Calculated properties

CuNb2Sb3 (space group P-4m2, No. 115) was studied in DFT (LDA), where its lowest optical phonon at the zone centre (negative if imaginary) equals 91.93 cm⁻¹.